otherwise clean InSb(110), reaction C2H5* + H* → C2H6(g) (recombinative desorption) at two bonded surface atoms (In-C2H5 and Sb-H), 1.80 nm² cell
functional: transition-state theory on r²SCAN+rVV10
remark: this method missed its lab check on barriers
log10 of the rate constant of crossing the barrier in s⁻¹ (300 °C): 2.5
log10 of the rate constant of crossing the barrier in s⁻¹ (400 °C): 4.1
log10 of the rate constant of crossing the barrier in s⁻¹ (500 °C): 5.2